Calculated properties

When (V, N) co-doped rutile TiO2 with 1 V replacing Ti and 1 N replacing O in 8 formula units (lowest arrangement found, stress-free, space group Cm, the ideal rutile cell's axes a ≤ b) is calculated with LDA (remark: not checked against measurements), the lattice parameter a is 4.561 Å, the b is 4.561 Å, the c is 2.912 Å, the Vf.u. is 30.28 Å3 and the maximum deviation of the cell angles from 90° is 0.7 °.
When Al2Cl6 adsorbed on the clean Cu(111) surface (coverage 1.14 per nm², reacted: split into Al2Cl5 (on Cu) and Cl (on Cu), 2 Al-Cl bonds opened) is calculated with rev-vdW-DF2 (remark: the same calculation in r2SCAN+rVV10 missed its lab check; other products may be lower), the reactive adsorption energy relative to the gas-phase molecule (negative = exothermic) is -1.56 eV.
We ran scalar-relativistic r2SCAN on the isolated neutral Sc–Ni diatomic system (lowest electronic state found, the interaction energy over the bare nuclei's repulsion) (remark: not checked against measurements) and found that its ratio of the interatomic potential to the unscreened nuclear Coulomb repulsion at 0.2 Å is 0.257, its ratio of the interatomic potential to the unscreened nuclear Coulomb repulsion at 0.25 Å is 0.197, its ratio of the interatomic potential to the unscreened nuclear Coulomb repulsion at 0.3 Å is 0.151, its ratio of the interatomic potential to the unscreened nuclear Coulomb repulsion at 0.35 Å is 0.119, its ratio of the interatomic potential to the unscreened nuclear Coulomb repulsion at 0.4 Å is 0.0959 and its ratio of the interatomic potential to the unscreened nuclear Coulomb repulsion at 0.45 Å is 0.0787.
When the etch step *TaO + *Cl → TaOCl(g) (the Ta is an adatom, and takes Cl from the terrace) on Ta(110) with 3.3 Cl per nm² on its terrace (1.23 nm² cell) is calculated with RPBE//r2SCAN+rVV10 (remark: not checked against measurements; its electronic state is in doubt; the open-shell product is less sure), the reaction energy including product desorption is 4.21 eV, the E_des of the gaseous product is 3.96 eV and the desorption energy of the gaseous product from its lowest adsorbed form found is 4.52 eV.
When Al on Zn's site next to Li on Zn's site in InGaZnO4 (P2/m) (with its cations ordered, in its lowest form at each charge) is calculated with DD-r2SCAN (remark: not checked against measurements), the relaxation volume (charge state +1, electron reservoir at the VBM) is -3.7 Å3 and the relaxation volume (charge state +1, electron reservoir at the CBM) is -0.1 Å3.
When S on Te's site in alpha-As2Te3 (C2/m) (on the 4i site with 3 As neighbours at a mean 2.82 Å) is calculated with DD-RSH-CAM (remark: a further charge may be stable; this method missed its lab check), the single stable charge state of the dopant is 0.00 e.
When SiH3(NMe2) adsorbed on bare C54-TiSi2(001) (coverage 0.64 per nm², intact) is calculated with rev-vdW-DF2 (remark: the thin slab distorts; the surface is metastable, as it has a lower form), the length of the shortest adsorbate-to-surface N-Ti bond is 2.22 Å.
When the (H_i–N_O) defect complex in tetragonal HfSiO4 (I41/amd, tetragonal) (charge +1, spin 1/2, about C1 symmetry, nucleus: Si with 3 O at 1.60 to 1.61 Å and 1 N at 1.75 Å, 1.75 Å from the atom with the most spin) is calculated with DD-PBE0 on HSE06 geometries (remark: this charge is never the stable one; the isotropic part lacks core polarization), the Si-29 contact hyperfine constant is 28.8 MHz and the axial spin-dipolar term b of the ²⁹Si A-tensor (A∥ = a_iso + 2b) is -0.32 MHz.
We ran ωB97M-V without VV10//ωB97X-D3(BJ) on gaseous GeCl3 (name: trichlorogermyl radical) (remark: not checked against measurements) and found that its mean static electronic polarizability volume α′ is 11.2 Å3.
We ran rev-vdW-DF2//r2SCAN+rVV10 on the reaction N-H* + GeH4 → N-GeH3* + H2 on NH2/OH/NH-terminated amorphous Si2N2O (1.7, 3.4 and 3.4 groups/nm², respectively) (1.18 nm² cell) (remark: not checked against measurements; its edge-sharing tetrahedra may be unusually reactive; one patch of a glass that a learned potential made; the slab has a lower form) and found that its reaction energy from the separated reactants to the adsorbed products is 0.02 eV, its ΔE, separated reactants → separated products is 0.07 eV and its by-product desorption energy is 0.05 eV.
We ran B2GP-PLYP-D3(BJ)//ωB97X-D3(BJ) on gaseous TaF2Cl3 (name: trichlorodifluorotantalum) (remark: not checked against measurements) and found that its ionization energy without geometry relaxation is 12.41 eV, its adiabatic ionisation potential (AIP) is 10.70 eV, its vertical electron affinity is 1.42 eV, its adiabatic electron affinity Eea is 2.23 eV and its first VDE of the corresponding monoanion is 2.67 eV.
When the removal of one surface atom as NH3(g) on surface formed by adsorbing HCl on bare GaN(10-10) at an areal density of 4.1 nm⁻² (0.99 nm² cell) is calculated with r2SCAN+rVV10 (remark: not checked against measurements; an upper bound), the lowest-energy removal cost among the sites examined, any ligands taken off the surface is 6.19 eV.
When titanium at the coincidence-lattice interface of copper (111) with the nitrogen-terminated (0001) face of WC-type TaN (one solute atom per 0.66 nm², matched at 4:3 surface cells, rotated by 30°, TaN strained by -0.6% and -0.6%) is calculated with GGA-PBEsol (remark: the same calculation in r2SCAN missed its lab check; an idealized interface, with no sites tried inside the TaN; the two sides sheared, so it depends on the coverage; the fracture surfaces are metastable), the Rice-Wang change in cleavage work per impurity atom (negative when embrittling), impurity left on the Cu side of the cleaved interface is 2.97 eV.
When the dissociation of adsorbed CH2CH into adsorbed CH2C and H on the Co/Si-terminated CoSi2(110) surface is calculated with RPBE//rev-vdW-DF2, the forward barrier Ea,fwd, referenced to the adsorbed reactant is 1.31 eV.
We ran r2SCAN+rVV10 on B/SiO2 (one atom on a pristine free-standing hexagonal bilayer) (remark: r2SCAN+rVV10 missed the one such barrier measured) and found that its through-sheet diffusion barrier measured from the landing position is 0.20 eV, its relative energy ΔE at the permeation TS (vs. free atom) is -0.05 eV and its barrier to pass through the sheet from its deepest site is 0.37 eV.
We ran PBE0-D3(BJ)//ωB97X-D3(BJ) on the gas-phase dissociative electron attachment e⁻ + Ga(CH2SiMe3)Cl2 → Ga(CH2SiMe3)Cl + Cl⁻ (remark: not checked against measurements) and found that its minimum energy thermochemically required for the reaction at 0 K is 0.79 eV.
When the reaction RuO4 → RuO3* + O* at a full inhibitor layer of butylamine (bound by BuNH2 → C4H10N* + ½ H2; 2.5 per nm²) on bare Ru(0001) (1.57 nm² cell) is calculated with optB88-vdW//r2SCAN+rVV10 (remark: not checked against measurements; its electronic state is in doubt), the reaction energy from the separated reactants to the adsorbed products is -4.44 eV.
When the reaction HfCp2Cl2 → Hf(C5H5)2Cl* + Cl* (HfCp2Cl2 = dichlorobis(cyclopentadienyl)hafnium) at a full inhibitor layer of acetic acid (bound by AcOH → C2H3O2* + ½ H2; 7.4 per nm²), less one molecule per cell, on bare W(110) slab (1.48 nm² cell) is calculated with rev-vdW-DF2//r2SCAN+rVV10 (remark: not checked against measurements; from a constrained structure, not a true saddle; its electronic state is in doubt; the inhibitors move aside, over an unknown barrier), the Ea from the adsorbed state is 2.03 eV.
We ran ωB97M-V//ωB97X-D3(BJ) on the gas-phase dissociative electron attachment e⁻ + CoF3 → CoF2 + F⁻ (remark: not checked against measurements) and found that its minimum energy thermochemically required for the reaction at 0 K is -0.43 eV.
When ring cleavage of surface-bound cyclo[C(CHC)CHCHCHCH] to give the open-chain species CHCHCHCHCCHC* on Ir(111) is calculated with RPBE//rev-vdW-DF2, the forward barrier Ea,fwd, referenced to the adsorbed reactant is 1.26 eV.
We ran optB88-vdW//rev-vdW-DF2 on Cu(dmap)2 adsorbed on Al-terminated θ-CuAl2(001) precovered with 5.5 CH3 per nm² (1.83 nm² cell, dmap: 1-dimethylamino-2-propoxide) (remark: the same calculation in rev-vdW-DF2 missed its lab check on clean surfaces; the surface itself rearranges; the layer rearranges into a higher form than its reference, and a lower one may exist) and found that its E_ads (negative if bound) is -3.96 eV.
When interstitial Mg in alpha-GeTe (R3m) is calculated with DD-RSH-CAM + a hydrogenic model with r2SCAN's band mass (remark: a lower state may be missing; spin-orbit coupling matters here, and is left out; this method missed its lab check), the (1+/2+) level relative to the valence band maximum is 0.55 eV, the (1+/2+) level's depth below the conduction band minimum is 0.00 eV, the (0/1+) level relative to the valence band maximum is 0.55 eV and the (0/1+) level's depth below the conduction band minimum is 0.00 eV.
We ran rev-vdW-DF2//r2SCAN+rVV10 on the etch step (*O)3Si(CH3) + HF(g) + HF(g) → (*O)2SiF(CH3) + *OH + HF(g) (HF breaking the Si-O back bond, with a second HF as the proton's relay) on amorphous SiO2 with 4.1 × 10¹⁴ Si-CH3 groups/cm² (at the Si that starts bonded to O at 1.62, O at 1.64, O at 1.67 and C at 1.85 Å, whose 1.62 Å bond breaks, 1.45 nm² cell) (remark: not checked against measurements; may include the release of crowding strain; one patch of a glass that a learned potential made; one site of one small amorphous model) and found that its E(separated products) − E(separated reactants) is -0.15 eV and its reaction energy before product desorption (relative to isolated reactants) is -0.50 eV.
We ran LDA on a (111) superlattice of perovskite SrTiO3 and LaAlO3 (3 and 1 cation planes in turn, stress-free) (remark: not checked against measurements) and found that its relative energy ΔE referenced to 0.75 perovskite SrTiO3 and 0.25 perovskite LaAlO3 is 15.1 meV per formula unit.
We ran PBE0-D3(BJ)//ωB97X-D3(BJ) on the gas-phase ion-pair formation e⁻ + ZrCpF → ZrF⁺ + Cp⁻ + e⁻ (remark: not checked against measurements) and found that its minimum energy thermochemically required for the reaction at 0 K is 9.69 eV.
We ran LAK on r2SCAN geometries on an O atom (bonded to 3 Ga at 1.86 to 1.91 Å) in a-InGaO (In:Ga = 1:5) (defect-free, quenched sample 1) (remark: such values missed their lab check; a learned potential made the glass) and found that its oxygen-17 quadrupolar coupling C_Q is 4.19 MHz.
We ran rev-vdW-DF2 on SiH2I adsorbed on Si-terminated PtSi(011) (axes b < a < c) and found that its shortest bond from adsorbate Si to surface Si is 2.34 Å, its internal Si-H bond length of the adsorbate is 1.49 Å and its internal Si-I bond length of the adsorbate is 2.51 Å.
We ran ωB97M-V//ωB97X-D3(BJ) on the gas-phase dipolar dissociation e⁻ + Mo(N2) → N2⁺ + Mo⁻ + e⁻ (remark: not checked against measurements; unsure, as CCSD(T) disagrees) and found that its minimum energy thermochemically required for the reaction at 0 K is 15.32 eV.
We ran PBEsol ΔSCF on r2SCAN+rVV10 geometries on a C atom (bonded to 2 H, C and Zn, and to Hf of the surface) of intact adsorbed ZnEt2 on clean monoclinic HfO2(-111) slab (coverage 0.76 per nm²) (remark: its lab check passed, but had no case like this) and found that its C 1s binding energy (referenced to the vacuum level of the adsorbate-free surface, calibrated to one measured line) is 288.81 eV.
We ran B2GP-PLYP-D3(BJ)//ωB97X-D3(BJ) on the gas-phase dissociative ionization e⁻ + PH2Et → PH2 + C2H5⁺ + 2 e⁻ (remark: not checked against measurements) and found that its minimum energy thermochemically required for the reaction at 0 K is 10.94 eV.
When the reaction Hf(NMe2)4 → C8H23HfN4* + H* (by C-H scission; Hf(NMe2)4 = tetrakis(dimethylamido)hafnium) on bare Pt(111) (1.07 nm² cell) is calculated with r2SCAN+rVV10 (remark: its electronic state is in doubt), the Bader charge of the reacting C atom at the transition state is 0.57 e and the Bader charge of the reacting H atom at the transition state is -0.01 e.
When Ta-site Si in amorphous TaC (mean over sites) is calculated with RPBE on r2SCAN geometries (remark: not checked against measurements; a learned potential made the glass; only 2 sites gave a value; sites were chosen for an easy hop of the host's atom), the barrier to jump into a neighbouring Ta vacancy is 0.50 eV.